First-principles data

| formula | symmetry | case | measured | theory | remark | result |
|---|---|---|---|---|---|---|
| zinc thiogallate | - | (101)-oriented film, about 9 Å thick (on the ordered crystal's own axes), with O for the outermost S | - | DFT (LDA) | - | electron affinity 4.54 eV |
| rock-salt ZnO | Fm-3m | (001) surface, 10.7 Å film | ZnO (P63mc): electron affinity = 4.35 eV (approximate) | DFT-PBEsol | - | electron affinity 4.36 eV |
| AgCrTe<sub>2</sub> | P-3m1, #164 | (11-20) face, 4.2 Å film | - | DFT-HSE06 | - | calculated band gap 0.00 eV |
| PdNi | R-3m, #166 | (10-10) face, 3.8 Å film | - | DFT (LDA) | - | surface energy 2.30 J/m2 |
| Al<sub>4</sub>BSb<sub>5</sub> | Imm2, #44 | (100) face, 8.4 Å film | - | DFT-PBE | doubtful: it includes the strain energy of another functional's geometry | surface energy 0.53 J/m2 |
| WMoS2Te2 | Cm | sheet, 1 layer | - | DFT (LDA) | doubtful: it includes the strain energy of another functional's geometry | formation energy -0.52 eV/atom |
| La<sub>4</sub>AsN<sub>3</sub> | Pm-3m, #221 | - | - | DFT-r2SCAN | doubtful: it includes the strain energy of another functional's geometry | formation energy -1.31 eV/atom |
| InGa<sub>2</sub>SbBi<sub>2</sub> | P3m1, #156 | neutral bismuth vacancy (V<sub>Bi</sub>) (next to 3 Ga and 1 In), 24-atom cell, from the pure elements | - | LAK | doubtful: it includes the strain energy of another functional's geometry | formation energy 1.82 eV |
| hcp Au | P63/mmc | (0001) surface, 21.9 Å film | - | DFT (LDA) | - | density of states within about 0.2 eV of the Fermi level 0.312 states/eV per atom |
| ordered Cd<sub>0.75</sub>Zn<sub>0.25</sub>S<sub>0.75</sub>Se<sub>0.25</sub> | Ima2, #46 | neutral oxygen in an interstitial position (O<sub>i</sub>), 32-atom cell | - | DFT-HSE06 | - | calculated widest gap near the Fermi level 2.011 eV; calculated gap between filled and empty levels 2.011 eV |
| L11 NiCu | R-3m | - | - | DFT (LDA) | doubtful | largest spin moment on one atom 0.002 μB |
| MgO | Fm-3m | (110) surface, 4.5 Å film | bulk MgO (Fm-3m): band gap = 7.7 eV (approximate) | DFT-PBEsol | - | calculated smallest direct gap 1.272 eV |
| 2H-aluminum nitride | - | (10-10) face, 10.8 Å film | bulk AlN (wurtzite, P63mc): band gap = 6.2 eV (298 K) | DFT-PBEsol | - | calculated smallest direct gap 2.771 eV |
| RuNiSi<sub>2</sub> | P2<sub>1</sub>, #4 | - | - | MACE-MPA-0 (machine-learned potential) | - | shear modulus (Hill average) 85.29 GPa; Young's modulus (Hill average) 223.9 GPa; Poisson's ratio (Hill average) 0.312; longitudinal speed of sound in a polycrystal 6.517 km/s; transverse speed of sound in a polycrystal 3.403 km/s; elastic Debye temperature 492.8 K |
| ordered InP<sub>0.4</sub>As<sub>0.6</sub> | Cm, #8 | carbon on the phosphorus site (C<sub>P</sub>) (site 2 of 2), 1 in 6 | - | DFT-PBEsol | - | lattice constant a 7.260 Å; lattice constant b 4.192 Å; lattice constant c 17.32 Å; mean distance from the doped site to its 4 nearest neighbours 2.223 Å; change in volume per atom -3.349 % |
| VMoN2 | P63/mmc | (10-10) surface, 9.7 Å film | - | DFT-r2SCAN | - | calculated band gap 0.00 eV |
| hP12-WB2 | P63/mmc | O substituting for B (site 3 of 3), 1 in 32 | - | DFT-r2SCAN | - | lattice constant a 3.013 Å; lattice constant c 14.13 Å; mean distance from the doped site to its 3 nearest neighbours 1.790 Å; change in volume per atom 1.122 % |
| BaCP<sub>2</sub> | R-3m, #166 | (10-10) face, 7.5 Å film | - | DFT-PBEsol | - | electron affinity 3.43 eV |
| tungsten telluride | R3m, #160 | 2D slab, 1 layer | - | rVV10 | - | electron affinity 3.80 eV |
| reidite (ZrSiO4) | I41/a | (001) surface, 13.1 Å film | - | DFT-PBE | doubtful: it includes the strain energy of another functional's geometry | surface energy 0.85 J/m2 |
| ZrNb<sub>3</sub>B<sub>8</sub> | P6/mmm, #191 | - | - | DFT-r2SCAN | - | density of states within about 0.4 eV of the Fermi level 0.297 states/eV per atom |
| ordered Hf<sub>0.5</sub>Ti<sub>0.5</sub>SeTe | Pm, #6 | 2D slab, 2 layers | - | rev-vdW-DF2 | - | cleavage energy 0.36 J/m2 |
| ordered In<sub>0.5</sub>Al<sub>0.25</sub>Ga<sub>0.25</sub>P<sub>0.75</sub>As<sub>0.25</sub> | Cm, #8 | - | - | PBE+D3(BJ)-ATM | - | volume 23.5 Å³/atom |
| Hf<sub>2</sub>Zr<sub>2</sub>Ni<sub>7</sub>Ge<sub>6</sub> | Fmmm, #69 | - | - | SevenNet-l3i5 (machine-learned potential) | - | shear modulus (Hill average) 59.28 GPa; Young's modulus (Hill average) 158.6 GPa; highest zone-centre vibration of the computed cell 259.1 cm⁻¹; energy of mixing from Hf4Ni7Ge6 and Zr4Ni7Ge6 in the Im-3m structure -0.953 meV/atom |